Calculated properties

RhGe, (001) slab, about 10 Å thick by PBE -> work function 4.48 eV
MoW3Te8, sheet by revPBE -> work function 4.29 eV